Crystal; Space group; Case; Functional; Remark; Result; expt.
Hg2Zn4S5Se; R3m; +1% biaxial strain in the (0001) plane; LDA; -; volume 21.4 Å³ per atom; -
SNF; P-421c; at 1 GPa; DD-r²SCANH; -; theoretical smallest direct gap 6.753 eV; -
alpha-Co; P63/mmc; -2% uniaxial strain along [1-100]; PBEsol; -; mean transverse strain 0.607 %; -
AgBa2Sb; Fm-3m; -; LDA; -; energy of formation -0.75 eV per atom; -
ordered In0.75Al0.25As0.75Sb0.25; Pmm2; -; HSE06; -; mean electron mass 0.05 electron masses; -
ordered CsLaZn0.5Cd0.5Se3; Amm2; on the lattice of Cs2La2ZnCdTe6; HSE06; -; theoretical band gap 2.83 eV; -
CuTaGe; P63/mmc; -; PBEsol; without LO-TO splitting; top optical phonon 251 cm⁻¹; -
L11 CuPt; -; +1.5% biaxial strain in the (11-20) plane; PET-OMAD-S (machine-learned potential); without LO-TO splitting; top optical phonon 222 cm⁻¹; -
InAu; Pnma; -; HSE06; -; theoretical band gap 0.00 eV; InAu (phase not stated): band gap 0 eV (a metal, no gap)
PtNiGd2Cd2Ge4; C222; -; PBEsol+U; doubtful: it includes the strain energy of another functional's geometry; energy of mixing from CdGdPtGe2 and CdGdNiGe2 in the I-4m2 structure -4.218 meV/atom; -
wurtzite ZnTe; -; +2.4% biaxial strain in the (0001) plane; r2SCAN; -; "energy relative to the unstrained cell 10.54 meV/atom; mean in-plane stress, positive in tension 2.449 GPa"; -
PbCd5Se6; R3; -; PBEsol; -; "elastic constant C13 36.54 GPa; elastic constant C33 43.60 GPa; elastic constant C44 10.47 GPa; Poisson's ratio (Hill average) 0.401; longitudinal speed of sound in a polycrystal 3.073 km/s; transverse speed of sound in a polycrystal 1.249 km/s"; -